Al (111) [Fm-3m]/CuAlS2 (101) [I-42d]
functional: r2SCAN+rVV10
minimum interfacial distance: 2.38 Å
interfacial dipole: -0.509 eV

Fm-3m LiF(100) on R-3m NaLuS2(10-14)
functional: r2SCAN+rVV10
interfacial work of separation: 0.455 J/m²
minimum interfacial distance: 2.32 Å
interfacial dipole: -1.36 eV

Ga2O3 (100) [C2/m]/InN (11-20) [P63mc]
functional: r2SCAN+rVV10
interfacial work of separation: 0.894 J/m²
minimum interfacial distance: 2.05 Å
interfacial dipole: 0.335 eV

LaZn (110) [Pm-3m]/GaN (11-20) [P63mc]
functional: r2SCAN+rVV10
remark: this method failed a lab check: work of separation
interfacial work of separation: 2.03 J/m²